MgZnSe2 (P3m1), +2.25% uniaxial strain along [11-20] by RPBE+D3 → direction-averaged hole mass m$_{h}$ (harmonic mean) 0.380 mₑ